DFT results

compound; system; method; remark; result
bare Mo(110) slab; "reaction [C6H13S]* + MoO2Cl2 → Cl* + [C6H13S]MoO2Cl* at a full inhibitor layer of hexanethiol (bound by HexSH → C6H13S* + ½ H2; 5.9 per nm²), 1.54 nm² cell, gas at 10 Pa"; transition-state theory on rev-vdW-DF2//r2SCAN+rVV10; "not checked against measurements; from a constrained structure, not a true saddle; other bonds change too; the top may be a constrained point on the way into the layer; with estimated vibrations"; log10[k(400 °C)/s⁻¹] for the adsorbed precursor state reacting -7.7
Ru(0001) + (2×2)-O_hcp at θ = 1/4; "reaction Ru(EtCp)2 → C14H17Ru* + H* (by C-H scission, with the H going to the surface's O; Ru(EtCp)2 = bis(ethylcyclopentadienyl)ruthenium) at a full inhibitor layer of butanethiol (bound by BuSH → C4H9S* + ½ H2; 5.7 per nm²), less one molecule per cell,, 1.76 nm² cell, gas at 10 Pa"; transition-state theory on optB88-vdW//r2SCAN+rVV10; "not checked against measurements; from a constrained structure, not a true saddle; the inhibitors move aside, over an unknown barrier; the reference layer relaxed to a lower form; with estimated vibrations"; log10[k(250 °C)/s⁻¹] for the adsorbed precursor state reacting -20.9
bare Cu(111) slab; "reaction HfCp(NMe2)3 → Hf(C5H5)(NMe2)2* + NMe2* (HfCp(NMe2)3 = (cyclopentadienyl)tris(dimethylamido)hafnium) at a full inhibitor layer of thiophene (bound by thiophene → C4H3S* + ½ H2; 4.7 per nm²), less one molecule per cell,, 1.48 nm² cell, gas at 10 Pa"; transition-state theory on rev-vdW-DF2//r2SCAN+rVV10; "not checked against measurements; a surface atom is drawn up, over an unknown barrier; an unconfirmed saddle; the inhibitors move aside, over an unknown barrier; with estimated vibrations"; log10[k(250 °C)/s⁻¹] for the adsorbed precursor state reacting -9.7
amorphous HfO2 with 6.7 OH per nm²; "reaction HfCl4 → HfCl3* + Cl* at a full inhibitor layer of 1,2,4-triazole (bound by triazole + OH* → C2H2N3* + H2O; 4.2 per nm²), 1.19 nm² cell, gas at 10 Pa"; transition-state theory on ωB97M-V//r2SCAN+rVV10; "not checked against measurements; one patch of a glass that a learned potential made; with estimated vibrations"; log10[k(250 °C)/s⁻¹] for the adsorbed precursor state reacting -7.4
bare W(110) slab; "reaction Hf(MeCp)2Me2 → Hf(MeCp)Me2* + MeCp* (Hf(MeCp)2Me2 = dimethylbis(methylcyclopentadienyl)hafnium) at a full inhibitor layer of acetic acid (bound by AcOH → C2H3O2* + ½ H2; 7.4 per nm²), less one molecule per cell,, 1.48 nm² cell, gas at 10 Pa"; transition-state theory on rev-vdW-DF2//r2SCAN+rVV10; "not checked against measurements; a surface atom is drawn up, over an unknown barrier; from a constrained structure, not a true saddle; its electronic state is in doubt; the inhibitors move aside, over an unknown barrier; with estimated vibrations"; log10[k(250 °C)/s⁻¹] for the adsorbed precursor state reacting -50.8
amorphous SiO2 with 4.1 OH per nm²; "reaction O-[C10H23Si]* + MoO2Cl2 → O-MoOCl2(O[C10H23Si])* at a full inhibitor layer of (dimethylamino)dimethyl(octyl)silane (bound by SiMe2(nOct)(NMe2) + H* → SiC10H23* + C2H7N; 2.8 per nm²), 1.45 nm² cell, gas at 10 Pa"; transition-state theory on optB88-vdW//r2SCAN+rVV10; "not checked against measurements; an unconfirmed saddle; one patch of a glass that a learned potential made; the slab has a lower form; with estimated vibrations"; log10[k(400 °C)/s⁻¹] for the adsorbed precursor state reacting -3.7
amorphous WO₃ slab with a surface OH density of 4.1 per nm², modeling the native oxide on tungsten; "reaction MoCl5 → MoCl4* + Cl* at a full inhibitor layer of 3-hexyne (bound by hexyne + H* → C6H11*; 2.7 per nm²), less one molecule per cell,, 1.46 nm² cell, gas at 10 Pa"; transition-state theory on HSE06-D3(BJ)//r2SCAN+rVV10; "not checked against measurements; one patch of a glass that a learned potential made; with estimated vibrations"; log10[k(400 °C)/s⁻¹] for the adsorbed precursor state reacting 5.8
clean TiN(100); "reaction [C4H9S]* + TiI4 → I* + [C4H9S]TiI3 at a full inhibitor layer of butanethiol (bound by BuSH → C4H9S* + ½ H2; 5.6 per nm²), 1.78 nm² cell, gas at 10 Pa"; transition-state theory on rev-vdW-DF2//r2SCAN+rVV10; "not checked against measurements; from a constrained structure, not a true saddle; its electronic state is in doubt; the reference layer relaxed to a lower form; the top may be a constrained point on the way into the layer; with estimated vibrations"; log10[k(400 °C)/s⁻¹] for the adsorbed precursor state reacting -18.8